Simulation summary

compound	symmetry	case	method	remark	result	measured
CdAt2	R-3m	-	rVV10	-	electron effective mass m* 0.10 m_e	-
cubic Mn₃ZnC	Pm3̄m, cubic	ε_biax = -2.4% in the (110) plane	MS-B86bl	-	total magnetic moment per atom 1.81 Bohr magnetons per atom	unstrained Mn3ZnC (perovskite, Pm-3m): saturation moment per atom 0.6 μB
cubic VWNbRu	F4̄3m, cubic	-	r2SCAN	-	near-Fermi-level density of states (DOS, window half-width ≈ 0.2 eV) 0.586 states/eV per atom; G_VRH 116.9 GPa; VRH Young's modulus 304.2 GPa; single-crystal elastic constant C11 464.2 GPa; single-crystal elastic constant C12 150.7 GPa; single-crystal elastic constant C44 95.88 GPa	-
MgCd2Zn4O7	R3m	-	r2SCAN	-	calculated minimum direct energy gap 0.617 eV	-
Ca6S5Se	C2/m	-3% uniaxial strain along [100], other dimensions held	HISS	-	calculated band gap 3.62 eV	-
Ba3SrO4	Cmmm	-	SOGGA	without LO-TO splitting	highest-frequency Γ mode without LO–TO splitting 408 1/cm	-
tetragonal HfSnO₄	I4̄m2, tetragonal	ε_biax = +1.6% in the (110) plane	r2SCAN	-	calculated minimum direct energy gap 3.910 eV	-
orthorhombic Pb₄Se₃Te	Cmmm, orthorhombic	-	r2SCAN+SOC	-	cell volume per atom 30.6 Å^3/atom	-
CaMgAsH	P4/nmm	-	LDA+SOC	-	θ_D^el 401.7 K	-
orthorhombic ZnAg₃	Pmmm, orthorhombic	cell parameters taken from MgAg₃	HSE06	-	near-Fermi-level density of states (DOS, window half-width ≈ 0.2 eV) 0.252 states/eV per atom; average electron speed at the Fermi level 12.40 10⁵ m/s	-
AsS2	C2/m	-	rVV10	-	lowest zone-center optical phonon frequency (negative if imaginary) -114.7 1/cm	-
orthorhombic Ga₂SSe₂	Imm2, orthorhombic	-	TASK	-	direction-averaged hole mass m_h (harmonic mean) 1.183 m_e	-
LaPt4Zn	F-43m	-	N12	-	near-Fermi-level density of states (DOS, window half-width ≈ 0.2 eV) 0.370 states/eV per atom	-
tetragonal Al₂PAs	P4̄m2, tetragonal	ε_biax = -1% in the (110) plane	LDA	-	calculated band gap 1.28 eV	-
monoclinic gadolinium disilicate (Gd₂Si₂O₇)	C2/m, monoclinic	+1.5% (100) biaxial strain, out-of-plane dimension fixed	r2SCAN	-	largest single-site spin moment (m_max) 6.929 μ_B; E_strain 5.356 meV/atom; average in-plane normal stress (+ tensile, − compressive) 4.161 GPa	-
monoclinic In₄AsP₃	Cm, monoclinic	-	SevenNet-0 (machine-learned potential)	-	ΔE_f -0.21 eV atom⁻¹	-
Ca2NF	R-3m	-	DD-r2SCANH	-	calculated minimum direct energy gap 3.801 eV	-
Nb3Mo3RuIr	Pmm2	-	HSE06	-	cell volume per atom 15.9 Å^3/atom	-
GaBNSb	P3m1	+3.6% biaxial strain in the (0001) plane, other dimensions held	HISS	-	calculated band gap 0.00 eV	-
CaYCuAl	F-43m	on the lattice of CaYCuGa	PET-OMat-S (machine-learned potential)	without LO-TO splitting	highest-frequency Γ mode without LO–TO splitting 251 1/cm	-
rhombohedral Ba₂BiSbO₆	R3̄, rhombohedral	-	HSE06	-	calculated band gap 2.86 eV	-
monoclinic calcium metaniobate (CaNb₂O₆)	C2/m, monoclinic	-	PBEsol	doubtful	direction-averaged hole mass m_h (harmonic mean) 1.376 m_e	-
tetragonal NaInBr₄	I4̄, tetragonal	-	HISS+SOC	-	calculated minimum direct energy gap 4.767 eV	-
cubic HfIrCoAl	F4̄3m, cubic	-	MN12-SX	-	near-Fermi-level density of states (DOS, window half-width ≈ 0.2 eV) 0.186 states/eV per atom; DOS spin polarization near E_F 100 %; largest single-site spin moment (m_max) 1.590 μ_B	-
CaRu2S2O4	C2	-	PBEsol	doubtful	cell volume per atom 14.6 Å^3/atom	-
orthorhombic CaZn₃S₄	Amm2, orthorhombic	-	SevenNet-0 (machine-learned potential)	-	cell volume per atom 22.8 Å^3/atom	-
orthorhombic Pb₃SrO₄	Cmmm, orthorhombic	-	MS0	-	cell volume per atom 17.6 Å^3/atom	-
tetragonal perovskite lead(II) titanate	-	[100]–[001] shear strain: +3.6%	PBEsol	-	calculated band gap 1.75 eV	-
orthorhombic MgCd₂ZnSe₄	Pmm2, orthorhombic	-	r2SCAN	-	ρ_calc 4.924 g/cm3; ⟨d_NN⟩ 2.537 Å; lattice parameter a 4.211 Å; unit-cell edge length b 8.445 Å; c 5.978 Å; mean distance between the selenium site and the 4 closest atoms 2.586 Å	-
SrCa2F6	P-31m	-0.8% biaxial strain in the (0001) plane	r2SCAN	without LO-TO splitting	highest-frequency Γ mode without LO–TO splitting 397 1/cm	-
MgV2S4	C2/m	-	SevenNet-l3i5 (machine-learned potential)	without LO-TO splitting	highest-frequency Γ mode without LO–TO splitting 394 1/cm	-
rhombohedral Cd₂HfSnO₆	R3, rhombohedral	-	MACE-MPA-0 (machine-learned potential)	-	ΔE_f -2.12 eV atom⁻¹	-